Computed values

Task: estimate the ωB97M-V/SMD//B3LYP-D4 result for the aqueous cleavage of the B-O bond of B(OH)2-OPO(OH)2 (a cluster model of borophosphosilicate glass) by acid hydrolysis with H3O⁺ (3 additional explicit water molecules, 1 M etchant, associative mechanism) (remark: this method missed its lab check; probably too high, as the hydronium must stay beside the bond).
Answer: contribution of the gas-phase electronic energy to Δ‡G at T = 25 °C -50.5 kJ/mol, continuum solvation contribution to the Gibbs energy of activation at 25 °C 20.1 kJ/mol, ΔZPE‡ at 25 °C 11.7 kJ/mol, thermal enthalpy correction to ΔG‡ (excluding ZPE) at 25 °C -7.9 kJ/mol and −TΔ‡S (25 °C) 71.3 kJ/mol

Q: What does HSE06 on r2SCAN geometries give for C (carbon) in Fd-3m, No. 227 ((111)[11-2] shear at a constant hydrostatic pressure of 8 GPa, other stress components relaxed, stress and strain relative to the hydrostatic state) (remark: not checked against measurements)?
A: The ideal shear strength (estimated at the r2SCAN peak strain) is 112.1 GPa.